ordered In₀.₈Al₀.₂Sb (I4̄)
functional: r²SCAN
energy of formation: -0.25 eV/atom